Computed values

[DFT-r2SCAN] Ca₃Y₃Pd₄ (Amm2): number of 4d electrons per yttrium atom in filled states = 2.0, occupied Y 4d band center relative to the Fermi level = -2.11 eV, number of 4d electrons per palladium atom in filled states = 9.5, occupied Pd 4d band center relative to the Fermi level = -3.34 eV
[DFT-r2SCAN] Ti₄Zn₃In (P4/mmm): mean atoms-in-molecules (AIM) basin volume for Ti = 12.7 Å3, mean atoms-in-molecules (AIM) basin volume for Zn = 18.8 Å3, mean atoms-in-molecules (AIM) basin volume for In = 23.6 Å3